| formula | space group | case | functional | remark | result | experiment |
|---|---|---|---|---|---|---|
| SnZrSrBaO6 | No. 131 | - | MACE-MPA-0 (machine-learned potential) | - | volume per atom 14.7 Å³ per atom | - |
| molybdenum diselenide | - | neutral vacancy on the selenium sublattice (V(Se)) in a sheet, in the selenium-rich limit, using a cell of 36 atoms | MACE-MPA-0+D3(BJ) (machine-learned potential) | - | formation energy E_f 2.67 eV | - |
| barium hafnium sulfide | No. 221 | neutral vacancy on the hafnium sublattice (V(Hf)), simulation box of 40 atoms | GGA-PBE | - | average outward breathing displacement of the defect's nearest neighbours 0.018 Å; maximum host-atom displacement 0.252 Å | - |
| CsRbK2Nb4O12 | I4/mmm | - | r²SCAN | - | E_f -2.67 eV per atom | - |
| Hg2CdSTe2 | No. 156 | - | Stillinger-Weber (force field) | without LO-TO splitting | highest-frequency Γ mode without LO–TO splitting 338 cm⁻¹ | - |
| ZnMg2Si2GeP6 | No. 8 | - | TPSS | doubtful: it includes the strain energy of another functional's geometry | mixing enthalpy with respect to P31m Mg3Si2GeP6 and P31m Zn3Si2GeP6 4.761 meV per atom | - |
| BST50 | No. 99 | - | HSEsol | - | computed largest spacing between adjacent energy levels near the Fermi level 3.259 eV; computed energy of the lowest unoccupied state relative to the highest occupied state 3.259 eV | Ba0.5Sr0.5TiO3 (alloy, Pm-3m): optical gap = 3.2 eV (film, spin-coated at 8000 rpm on Si, annealed at 850 C, Tauc plot from reflectance) |
| wurtzite cadmium telluride | No. 186 | (10-10) face, 16.2 Å thick film | r²SCAN | - | ionization energy 5.57 eV | CdTe (F-43m): ionisation energy = 5.9 eV (sum of gap and electron affinity) |
| CdPd2La2 | No. 127 | (101) face, 3.5 Å thick film | GGA-PBEsol | doubtful | electronic density of states near the Fermi level (within about 0.2 eV) 0.796 states/eV per atom | - |
| In2ScYN4 | No. 166 | substitutional oxygen impurity at the nitrogen site (O(N)) (next to 3 In and 3 Sc), 1-in-16 replacement | r²SCAN | doubtful: it includes the strain energy of another functional's geometry | substitution energy -1.65 eV | - |
| Sc3ZrHf4Si4Ge4 | No. 8 | - | GGA-PBEsol | - | crystallographic density Dx 7.940 g/cm³; mean nearest-neighbour (NN) spacing 2.605 Å; unit cell dimension a 10.56 Å; cell parameter along the b axis 7.496 Å; lattice parameter c 7.098 Å; lattice parameter β (conventional cell) 90.12 ° | - |
| gallium(III) phosphide | - | (110) face, 7.7 Å thick film | revPBE | - | computed band gap 1.31 eV | bulk GaP (zincblende, F-43m): band gap = 2.25 eV (300 K) |
| dipotassium sulfide | No. 225 | (111) face, 17.0 Å thick film | r²SCAN | - | surface energy γ 0.20 J m⁻² | - |
| Ta3NbC4 | P-6m2 | - | MS2 | - | electronic density of states near the Fermi level (within about 0.4 eV) 0.387 states/eV per atom | - |
| SnPbCs2I5Cl | No. 47 | - | GGA-PBE | - | mh* (harmonic average over directions) 0.110 m_0 | - |
| NiPtV | No. 44 | (100) face, 5.3 Å thick film | MACE-MPA-0 (machine-learned potential) | - | surface energy γ 2.18 J m⁻² | - |